Calculated properties

Sr_La in lanthanum platinum gallium silicide La2Pt3GaSi4 in C222, orthorhombic (1 in every 6 substituted) was studied in DFT-PBEsol, where its N(E) within ~0.4 eV of E_F equals 0.343 states/eV per atom.
Ta4Nb2C5 in C2/m was studied in DFT (r2SCAN), where its atomic volume equals 12.0 Å³/atom.
Within optB88-vdW, the titanium indium oxide Ti3InO in Cmcm, orthorhombic is found to have a N(E) within ~0.4 eV of E_F of 0.672 states/eV per atom.
Within HSE03, ordered RhPSe0.25S0.75 in R3, rhombohedral is found to have a photon energy at which the absorption coefficient reaches 10 μm⁻¹ of 2.370 eV, a R(589 nm) of 43.14 %, a refractive index at a wavelength of 589 nm of 4.827, a k at 589 nm of 0.034, a refractive index at a wavelength of 193 nm of 2.083 and a k at 193 nm of 2.376.
Pb substituting for Al in ZnGa8Al2 in Cmmm (1 in 6) was studied in BEEF-vdW (remark: doubtful: it includes the strain energy of another functional's geometry), where its ΔE_sub equals 0.12 eV.
Pt3Cu2In in Cmmm was studied in rev-vdW-DF2, where its calculated band gap equals 0.00 eV.
A (110)-oriented surface of Sr2MgAu intermetallic in P4/mmm, tetragonal (10.8 Å thick film) was studied in DFT-PBEsol, where its E_vac − E_F equals 2.67 eV.
A (111)-oriented surface of palladium zinc boride Pd6Zn2B in Fm-3m, cubic (18.3 Å thick film) was studied in DFT (r2SCAN), where its N(E) within ~0.2 eV of E_F equals 0.245 states/eV per atom.
Sc_Nb (next to 4 Mo and 4 Rh) in Nb4Mo3Rh intermetallic in Pmmm, orthorhombic (1 in every 16 substituted) was studied in rev-vdW-DF2 (remark: doubtful: it includes the strain energy of another functional's geometry), where its ΔE_sub equals -0.51 eV.
Nb_Al in A15 V3Al (doped with 12.5% niobium) was studied in hybrid DFT (HSE06), where its N(E) within ~0.4 eV of E_F equals 0.966 states/eV per atom.
Zn_Mg in magnesium platinum oxide MgPtO3 in R3c, rhombohedral (1 in every 8 substituted) was studied in DFT (r2SCAN) (remark: doubtful), where its k at 589 nm equals 0.415.
the tantalum germanide Ta2Ge in I4/mcm, tetragonal was studied in r²SCAN+SOC, where its N(E) within ~0.4 eV of E_F equals 0.496 states/eV per atom.